DFT results

crystal & space group & theory & mean distance from the W site to its 8 nearest neighbours [Å] \\
\hline
WPt2Se4Te2 & Cm & rev-vdW-DF2 & 2.724 \\